Simulation summary

When MgZrRh2 (P4/mmm) is calculated with r2SCAN meta-GGA, the electrons per atom (filled shells, Zr 4d) is 3.0, the band centre from the Fermi level (filled shells, Zr 4d) is -3.31 eV, the electrons per atom (filled shells, Rh 4d) is 8.5 and the band centre from the Fermi level (filled shells, Rh 4d) is -3.00 eV.
We ran r2SCAN meta-GGA on Al₂Zn₃Au₈ (#65) and found that its electrons per atom (filled shells, Au 5d) is 9.7, its band centre from the Fermi level (filled shells, Au 5d) is -4.99 eV, its electrons per atom (filled shells, Zn 3d) is 10, its band centre from the Fermi level (filled shells, Zn 3d) is -7.89 eV, its electrons per atom (filled shells, Al 3p) is 2.6 and its band centre from the Fermi level (filled shells, Al 3p) is -4.15 eV.
When Bi₉Sb (#8) is calculated with r²SCAN+rVV10, the electrons per atom (filled shells, Sb 5p) is 3.3 and the band centre from the Fermi level (filled shells, Sb 5p) is -2.75 eV.
When LaAgTa2O7 (I-4m2) is calculated with r2SCAN meta-GGA, the electrons per atom (filled shells, Ag 4d) is 9.9, the band centre from the valence band top (filled shells, Ag 4d) is -0.92 eV, the electrons per atom (filled shells, La 5d) is 1.1, the band centre from the valence band top (filled shells, La 5d) is -3.72 eV, the electrons per atom (filled shells, La 4f) is 0.2 and the band centre from the valence band top (filled shells, La 4f) is -2.63 eV.
When NiZrHf (#46) is calculated with r2SCAN meta-GGA, the electrons per atom (filled shells, Hf 5d) is 3.1, the band centre from the Fermi level (filled shells, Hf 5d) is -1.68 eV, the electrons per atom (filled shells, Zr 4d) is 3.2, the band centre from the Fermi level (filled shells, Zr 4d) is -1.64 eV, the electrons per atom (filled shells, Ni 3d) is 8.8 and the band centre from the Fermi level (filled shells, Ni 3d) is -2.40 eV.
We ran r2SCAN meta-GGA on PtCo₃V₂ (#65) and found that its electrons per atom (filled shells, V 3d) is 3.9, its band centre from the Fermi level (filled shells, V 3d) is -2.17 eV, its electrons per atom (filled shells, Co 3d) is 7.8, its band centre from the Fermi level (filled shells, Co 3d) is -2.41 eV, its electrons per atom (filled shells, Pt 5d) is 8.9 and its band centre from the Fermi level (filled shells, Pt 5d) is -4.50 eV.
When RuCu₂NaCl₈ (#2) is calculated with r²SCAN+U+rVV10, the electrons per atom (filled shells, Cu 3d) is 9.6, the band centre from the valence band top (filled shells, Cu 3d) is -2.72 eV, the electrons per atom (filled shells, Ru 4d) is 6.3, the band centre from the valence band top (filled shells, Ru 4d) is -3.57 eV, the electrons per atom (filled shells, Cl 3p) is 5.4 and the band centre from the valence band top (filled shells, Cl 3p) is -3.14 eV.
When C5H6NO7V3 (P21) is calculated with r²SCAN+rVV10, the electrons per atom (filled shells, C 2p) is 2.6, the band centre from the valence band top (filled shells, C 2p) is -6.23 eV, the electrons per atom (filled shells, O 2p) is 4.8 and the band centre from the valence band top (filled shells, O 2p) is -4.46 eV.
We ran r2SCAN meta-GGA on Rh₃FeZr₈ (#21) and found that its electrons per atom (filled shells, Zr 4d) is 3.0, its band centre from the Fermi level (filled shells, Zr 4d) is -1.65 eV, its electrons per atom (filled shells, Fe 3d) is 6.7, its band centre from the Fermi level (filled shells, Fe 3d) is -2.52 eV, its electrons per atom (filled shells, Rh 4d) is 8.3 and its band centre from the Fermi level (filled shells, Rh 4d) is -3.12 eV.
We ran r²SCAN+rVV10 on Al₂NiSe₄ (#166) and found that its electrons per atom (filled shells, Ni 3d) is 8.5, its band centre from the valence band top (filled shells, Ni 3d) is -2.24 eV, its electrons per atom (filled shells, Al 3p) is 1.7, its electrons per atom (filled shells, Se 4p) is 4.6 and its band centre from the valence band top (filled shells, Se 4p) is -3.51 eV.
We ran r²SCAN+rVV10 on GdCsSe₂ (#166) and found that its electrons per atom (filled shells, Cs 5p) is 6.0, its band centre from the valence band top (filled shells, Cs 5p) is -8.21 eV, its electrons per atom (filled shells, Gd 5d) is 1.8, its electrons per atom (filled shells, Gd 4f) is 7.1, its band centre from the valence band top (filled shells, Gd 4f) is -4.28 eV and its electrons per atom (filled shells, Se 4p) is 4.9.
We ran r²SCAN+rVV10 on BiGaCl4 (C2/c) and found that its electrons per atom (filled shells, Cl 3p) is 5.4 and its band centre from the valence band top (filled shells, Cl 3p) is -2.43 eV.
When WZrSr₂O₆ (#2) is calculated with r²SCAN+U, the electrons per atom (filled shells, Zr 4d) is 1.9, the band centre from the valence band top (filled shells, Zr 4d) is -5.13 eV, the electrons per atom (filled shells, W 5d) is 3.6, the band centre from the valence band top (filled shells, W 5d) is -4.16 eV, the electrons per atom (filled shells, O 2p) is 5.1 and the band centre from the valence band top (filled shells, O 2p) is -4.25 eV.
When C₆H₁₁NO₃ (#4) is calculated with r²SCAN+rVV10, the electrons per atom (filled shells, N 2p) is 3.2 and the band centre from the valence band top (filled shells, N 2p) is -6.40 eV.
We ran r2SCAN meta-GGA on Zn₈Cu₃Zr₃ (#71) and found that its electrons per atom (filled shells, Zr 4d) is 3.6, its band centre from the Fermi level (filled shells, Zr 4d) is -1.85 eV, its electrons per atom (filled shells, Cu 3d) is 9.8, its band centre from the Fermi level (filled shells, Cu 3d) is -3.16 eV, its electrons per atom (filled shells, Zn 3d) is 9.9 and its band centre from the Fermi level (filled shells, Zn 3d) is -7.43 eV.
When In₅PdSc₆ (#65) is calculated with r2SCAN meta-GGA, the electrons per atom (filled shells, Sc 3d) is 1.8, the band centre from the Fermi level (filled shells, Sc 3d) is -1.50 eV, the electrons per atom (filled shells, Pd 4d) is 9.3, the band centre from the Fermi level (filled shells, Pd 4d) is -3.13 eV, the electrons per atom (filled shells, In 5s) is 1.2 and the band centre from the Fermi level (filled shells, In 5s) is -5.91 eV.